crystal & system & method & remark & result \\
\hline
Si & substitutional platinum impurity next to an interstitial fluorine atom (Pt_Si–Fᵢ), charge 0, spin 1/2, about Cs symmetry, nucleus: Si with 4 Si at 2.33 to 2.36 Å, 3.86 Å from the atom with the most spin, mean of 2 alike & DD-PBE0 on HSE06 geometries & sensitive to the k-mesh & net spin on the atom (in its Voronoi cell) 0.023 electrons \\
polar o-Hf₀.₅Zr₀.₅O₂ with 6.25% of the cations replaced by Ti & ε_biax = -2%, (001) film, one Hf₁₅Zr₁₅Ti₂O₆₄ SQS, monodomain, axes: 1 long, 3 along P (P = 0 in fluorite) & r2SCAN+rVV10 & not checked against measurements & elastic constant C44 95 GPa; elastic constant C55 104 GPa; elastic constant C66 152 GPa \\
aqueous cleavage of the Si-O bond of Si(OH)3-OAs(OH)2 (a cluster model of arsenic-doped oxide) by acid hydrolysis with H3O⁺ & 1 M etchant, 3 more waters treated explicitly, associative channel & r2SCAN-D4/SMD//B3LYP-D4 & this method missed its lab check; the change with temperature is unreliable; probably too high, as the hydronium must stay beside the bond & log10 of the Eyring rate per bond in s⁻¹ (80 °C, 1 mol/L of etchant) 0.5; log10 of the Eyring rate per bond in s⁻¹ (160 °C, 1 mol/L of etchant) 0.9 \\
the gas-phase dissociative electron attachment e⁻ + ZnCpMe → ZnMe⁻ + Cp & - & ωB97M-V//ωB97X-D3(BJ) & not checked against measurements & thermochemical threshold energy at 0 K 2.28 eV \\
Pca2₁ Hf₀.₅Zr₀.₅O₂ with 6.25% Mg on cation sites, compensated by vacancies on 3.12% of O sites & (001) thin film under +2% biaxial strain, one quasirandom Hf₁₅Zr₁₅Mg₂O₆₂ supercell & r2SCAN+rVV10 & - & effective coordination number of O 3.3; mean bond length of O 2.141 Å \\
amorphous phase of InGaZnO₄ (3 K/ps quench) & Zn atom (neighbours O at 1.95, 2.00 and 2.05 Å; H at 1.75 Å; nearest metal Ga at 2.94 Å; 1.75 Å from the defect) at an O vacancy holding one H (charge +1; as H on metal; the missing O was bonded to 3 In and 1 Zn; nearest metals Zn at 2.0 Å, In at 2.0 Å, In at 2.7 Å, In at 3.1 Å and Ga at 3.3 Å) & r2SCAN ΔSCF & not checked against measurements; a learned potential made the glass; without the cell's charged background, about 0.2 eV higher per unit of positive charge & core-level Zn 2p binding-energy shift (relative to its element's mean in the defect-free film) 0.14 eV \\
an O vacancy holding one H in amorphous Ga-Zn oxide (Ga:Zn = 5:1) & mean over sites & DD-PBE0 + transition-state theory with r2SCAN prefactors & a learned potential made the glass; not checked against measurements & log10 of the lowest-barrier hop's rate per second (charge +1, H moves among the metals, at 100 °C) -7.3; log10 of the lowest-barrier hop's rate per second (charge +1, H moves among the metals, at 250 °C) -1.4; log10 of the lowest-barrier hop's rate per second (charge +1, H moves among the metals, at 400 °C) 1.8 \\
amorphous In₂O₃ & O atom (bonded to 3 In; 3.07 Å from the defect) (the higher in coupling of 2 such) at an O vacancy holding one H (charge +1; as H on metal; the missing O was bonded to 4 In; nearest metals In at 1.9 Å, In at 2.2 Å, In at 2.3 Å, In at 2.5 Å and In at 3.7 Å) & LAK on r2SCAN geometries & such values missed their lab check; a learned potential made the glass & quadrupole coupling C_Q of ¹⁷O 5.02 MHz \\
conversion of adsorbed NH₃ and adsorbed iodine into adsorbed NH₂ and adsorbed HI on Mo(321) & - & harmonic transition-state theory on r2SCAN+rVV10//rev-vdW-DF2 & the same calculation in rev-vdW-DF2 missed its lab check on barriers & log10 of the forward rate constant in s⁻¹ (200 °C, per site at unit coverages) -3.0; log10 of the forward rate constant in s⁻¹ (300 °C, per site at unit coverages) -0.4; log10 of the forward rate constant in s⁻¹ (400 °C, per site at unit coverages) 1.5; log10 of the backward rate constant in s⁻¹ (300 °C, per site at unit coverages) 10.2 \\
a-In-Ga-O (cation ratio In:Ga = 1:2) & O atom (bonded to 2 In and 1 Ga; 3.94 Å from the defect) at interstitial H (charge -1; as H on metal; nearest metals In at 1.8 Å, Ga at 2.1 Å, Ga at 3.1 Å, Ga at 3.4 Å and Ga at 3.7 Å) & r2SCAN & such values missed their lab check; a learned potential made the glass; usually not the lowest form at this charge & quadrupole coupling C_Q of ¹⁷O 5.63 MHz; field-gradient asymmetry η 0.18 \\
rock salt AlN with Ca on 25% of the cation sites and Hf on 25% of the cation sites & stress-free, one quasi-random Al24Ca12Hf12N48 cell & LDA & not checked against measurements & lattice constant a 4.390 Å \\
cyclo[CH(SiCl₂)CHCHCHCH](a) → Cp(a) + SiCl₂(a) step on a TaSi₂(101̄2) slab with Si termination & - & rev-vdW-DF2 & this method missed its lab check; no saddle was found on the path & energy of the proposed path's top above the adsorbed reactant 0.94 eV \\